According to MGGAC, a (110)-oriented film of Ba₂MgAu (ca. 8 Å thick, in the ordered crystal's own setting, outermost Au sites occupied by Cu) has a work function Φ of 2.3 eV.
According to r2SCAN+D3(BJ)-ATM, a substitutional Cs impurity at the Fr site (Cs_Fr) in FrVTe₂ (C2/c) (Cs doping level: 12.5%) has a total spin magnetic moment of the cell of 16 μ_B and a maximum local spin moment of 2.100 μ_B.